Calculated properties

Task: estimate the PBE result for the chalcopyrite zinc tin phosphide (110) surface (d_slab = 4.0 Å).
Answer: E_surf 0.6 J/m^2

Q: What does spline MEAM (force field) give for the (311) surface of Mo in Im-3m (5.7 Å film)?
A: The E_surf is 3.1 J/m^2.
As measured, Mo (Im-3m) has a mean surface energy of 2.6 J/m².

Q: What does MACE-MPA-0 (machine-learned potential) give for the LaTaN2O (110) surface in Fmmm (d_slab = 5.6 Å)?
A: The E_surf is 1.0 J/m^2.

Q: What does MACE-MPA-0 (machine-learned potential) give for the rutile germanium dioxide (110) surface in P42/mnm (d_slab = 9.4 Å)?
A: The E_surf is 1.0 J/m^2.

Task: estimate the PBEsol result for the (11-20) surface of YSc in P-6m2 (6.9 Å film).
Answer: E_surf 1.2 J/m^2

Q: What does r2SCAN+SOC give for the SrPtZnGa (11-20) surface in R3m (d_slab = 6.5 Å) (remark: doubtful: it includes the strain energy of another functional's geometry)?
A: The E_surf is 0.9 J/m^2.

Q: What does r²SCAN give for the ThCr2Si2-type LaNi2As2 (101) surface (d_slab = 7.6 Å)?
A: The E_surf is 1.0 J/m^2.

Q: What does PET-OMat-S (machine-learned potential) give for the (110) surface of WGeSi in I4mm (11.5 Å film)?
A: The E_surf is 1.7 J/m^2.

Q: What does MACE-MPA-0 (machine-learned potential) give for the MoFeAl (100) surface in I4mm (d_slab = 7.1 Å)?
A: The E_surf is 2.7 J/m^2.

Q: What does PBEsol give for the (001) surface of Ta3Ge5Si in C2 (6.7 Å film)?
A: The E_surf is 2.0 J/m^2.

Task: estimate the rigid-ion Morse (force field) result for the (001) surface of stishovite (silica) (d_slab = 12.1 Å).
Answer: E_surf 2.4 J/m^2
In the lab, SiO2 (amorphous) shows a mean surface energy of 0.259 J/m² (296 K, surface in air, HF solution calorimetry).

Q: What does PET-OMAD-S (machine-learned potential) give for the (010) surface of Mg2ZnO3 in Immm (8.5 Å film)?
A: The E_surf is 0.9 J/m^2.

Q: What does PET-MAD-S 1.6 (machine-learned potential) give for the fluorite-type strontium fluoride (111) surface (d_slab = 6.7 Å)?
A: The E_surf is 0.4 J/m^2.
In experiments on it, the surface energy is 0.42 J/m² (single crystal, (111) face, cleavage).

Q: What does PBEsol give for the Ba2LaNbO6 (010) surface in C2/m (d_slab = 6.1 Å) (remark: doubtful: it includes the strain energy of another functional's geometry)?
A: The E_surf is 1.0 J/m^2.

Q: What does SevenNet-0 (machine-learned potential) give for the PtNiSi2 (010) surface in Pmc21 (d_slab = 22.9 Å)?
A: The E_surf is 1.6 J/m^2.

Q: What does rev-vdW-DF2 give for the HfTa2C3 (001) surface in I4/mmm (d_slab = 20.2 Å)?
A: The E_surf is 2.1 J/m^2.

Q: What does BLYP give for the rutile iridium oxide (100) surface (d_slab = 4.5 Å)?
A: The E_surf is 1.7 J/m^2.

Task: estimate the PBEsol result for the ScNbInC (10-10) surface in P63mc (d_slab = 11.3 Å) (remark: doubtful: it includes the strain energy of another functional's geometry).
Answer: E_surf 2.4 J/m^2

Task: estimate the MACE-MPA-0 (machine-learned potential) result for the PbSbAsO6 (11-20) surface in P312 (d_slab = 7.7 Å).
Answer: E_surf 0.7 J/m^2

Task: estimate the PBE result for the W2TiVO8 (010) surface in Cmmm (d_slab = 10.3 Å) (remark: doubtful).
Answer: E_surf 0.9 J/m^2

Q: What does PW91 give for the monoclinic copper germanium sulfide (010) surface (d_slab = 11.1 Å) (remark: doubtful: it includes the strain energy of another functional's geometry)?
A: The E_surf is 0.4 J/m^2.

Q: What does PBE+D3(BJ) give for the (100) surface of Cs3BrI2 in Cmmm (9.4 Å film) (remark: doubtful: it includes the strain energy of another functional's geometry)?
A: The E_surf is 0.2 J/m^2.

Task: estimate the r²SCAN result for the B1 rubidium bromide (110) surface (d_slab = 14.5 Å) (remark: doubtful: it includes the strain energy of another functional's geometry).
Answer: E_surf 0.2 J/m^2

Q: What does PBE give for the WSiC2 (11-20) surface in R3m (d_slab = 4.7 Å)?
A: The E_surf is 1.9 J/m^2.